Q: What does ωB97M-V//ωB97X-D3(BJ) give for the gas-phase dissociation Ti(NHMe)(OMe)3⁺ → Ti(OMe)3⁺ + NHMe (remark: not checked against measurements)?
A: The dissociation energy at 0 K is 2.32 eV.

Task: estimate the ωB97M-V//ωB97X-D3(BJ) result for the gas-phase dissociation SiEtF2⁻ → SiEtF + F⁻ (remark: not checked against measurements).
Answer: dissociation energy at 0 K 3.43 eV

Q: What does ωB97M-V//ωB97X-D3(BJ) give for the gas-phase dissociation nPrCOOH⁺ (rearranged) → CH3CH2CH2CO2 + H⁺ (parent molecule: butyric acid) (remark: not checked against measurements)?
A: The dissociation energy at 0 K is 8.82 eV.

Task: estimate the ωB97M-V//ωB97X-D3(BJ) result for the gas-phase dissociation Ni(OH)(Me-amd)⁻ → Ni(Me-amd)⁻ (rearranged) + OH (Me-amd: N,N'-dimethylacetamidinato) (remark: not checked against measurements; the double hybrid and the other functionals disagree; spin-contaminated; lacks the spin-orbit correction).
Answer: dissociation energy at 0 K 4.31 eV

Task: estimate the ωB97M-V//ωB97X-D3(BJ) result for the dissociation of CrO$_2$Cl(NH$_2$)⁻ into CrO$_2$(NH$_2$) and Cl⁻ in the gas phase (remark: not checked against measurements; unsure, as CCSD(T) disagrees; the double hybrid and the other functionals disagree).
Answer: dissociation energy at 0 K 2.45 eV

Task: estimate the ωB97M-V//ωB97X-D3(BJ) result for the gas-phase dissociation SiHMe(OEt)⁺ → SiMe(OEt) + H⁺ (remark: not checked against measurements).
Answer: dissociation energy at 0 K 9.36 eV

Q: What does ωB97M-V//ωB97X-D3(BJ) give for the gas-phase dissociation La(vinyl)Cl2⁻ → La(vinyl)Cl⁻ (rearranged) + Cl (remark: not checked against measurements)?
A: The dissociation energy at 0 K is 5.62 eV.

Task: estimate the ωB97M-V//ωB97X-D3(BJ) result for the gas-phase dissociation GaMe2(CH2Ph)⁻ → GaMe(CH2Ph) + CH3⁻ (remark: not checked against measurements).
Answer: dissociation energy at 0 K 3.30 eV

Q: What does ωB97M-V//ωB97X-D3(BJ) give for the gas-phase dissociation SiH2(OSiMe3)⁻ → SiH2 + OSiMe3⁻ (remark: not checked against measurements)?
A: The dissociation energy at 0 K is 2.87 eV.

Q: What does ωB97M-V//ωB97X-D3(BJ) give for the gas-phase dissociation IrH(PF3)⁺ → IrH + PF3⁺ (remark: not checked against measurements; unsure, as CCSD(T) disagrees; includes a large, rough spin-orbit shift)?
A: The dissociation energy at 0 K is 5.60 eV.

Q: What does ωB97M-V//ωB97X-D3(BJ) give for the gas-phase dissociation GeH(OMe)3⁺ → GeH(OMe)2 + OCH3⁺ (rearranged) (remark: not checked against measurements)?
A: The dissociation energy at 0 K is 1.55 eV.

Q: What does ωB97M-V//ωB97X-D3(BJ) give for the gas-phase dissociation AlMe2(SiCl3)⁻ → AlMe(SiCl3) + CH3⁻ (remark: not checked against measurements)?
A: The dissociation energy at 0 K is 4.52 eV.

Task: estimate the ωB97M-V//ωB97X-D3(BJ) result for the gas-phase dissociation EtPO3H2⁺ → CH3CH2PO2OH + H⁺ (parent molecule: ethylphosphonic acid) (remark: not checked against measurements).
Answer: dissociation energy at 0 K 8.28 eV

Task: estimate the ωB97M-V//ωB97X-D3(BJ) result for the gas-phase dissociation SiHFI⁺ → SiFI + H⁺ (remark: not checked against measurements).
Answer: dissociation energy at 0 K 7.60 eV

Task: estimate the ωB97M-V//ωB97X-D3(BJ) result for the gas-phase dissociation LaCl2Br⁻ → LaCl2 + Br⁻ (remark: not checked against measurements).
Answer: dissociation energy at 0 K 2.86 eV

Task: estimate the ωB97M-V//ωB97X-D3(BJ) result for loss of NH$_3$ from gas-phase Ir(CO)(NH$_3$)⁺ to form Ir(CO)⁺ (remark: not checked against measurements).
Answer: dissociation energy at 0 K 2.81 eV

Q: What does ωB97M-V//ωB97X-D3(BJ) give for the fragmentation [ScBr]⁺ → [Sc]⁺ + Br (gas phase) (remark: not checked against measurements; includes a large, rough spin-orbit shift)?
A: The dissociation energy at 0 K is 3.79 eV.

Task: estimate the ωB97M-V//ωB97X-D3(BJ) result for the gas-phase dissociation ZrCl3(NEt2)⁻ → ZrCl2(NEt2)⁻ + Cl (remark: not checked against measurements).
Answer: dissociation energy at 0 K 5.32 eV

Task: estimate the ωB97M-V//ωB97X-D3(BJ) result for the gas-phase dissociation ZnEt(NEt2)⁻ → Zn(NEt2) + C2H5⁻ (remark: not checked against measurements; the ion is at best metastable).
Answer: dissociation energy at 0 K 2.87 eV

Q: What does ωB97M-V//ωB97X-D3(BJ) give for the gas-phase dissociation RhCp(NH3)⁻ (rearranged) → Rh(NH3) + Cp⁻ (remark: not checked against measurements; the ion is at best metastable; a dipole-bound anion wouldn't show in this basis)?
A: The dissociation energy at 0 K is 1.44 eV.

Q: What does ωB97M-V//ωB97X-D3(BJ) give for the gas-phase dissociation iPr-amd⁻ → (CH3)2CHNCNCH(CH3)2 + CH3⁻ (parent molecule: the neutral radical of the N,N'-diisopropylacetamidinato ligand) (remark: not checked against measurements)?
A: The dissociation energy at 0 K is 2.93 eV.

Task: estimate the ωB97M-V//ωB97X-D3(BJ) result for the fragmentation [ReCl]⁺ → [Re]⁺ + Cl (gas phase) (remark: not checked against measurements; unsure, as CCSD(T) disagrees; includes a large, rough spin-orbit shift).
Answer: dissociation energy at 0 K 3.21 eV

Q: What does ωB97M-V//ωB97X-D3(BJ) give for the gas-phase dissociation GaMe(Me-amd)⁺ → GaMe + Me-amd⁺ (rearranged) (Me-amd: N,N'-dimethylacetamidinato) (remark: not checked against measurements)?
A: The dissociation energy at 0 K is 5.27 eV.

Q: What does ωB97M-V//ωB97X-D3(BJ) give for the gas-phase dissociation AlMe2(hfac)⁻ → AlMe2⁻ + hfac (hfac: hexafluoroacetylacetonato) (remark: not checked against measurements)?
A: The dissociation energy at 0 K is 7.44 eV.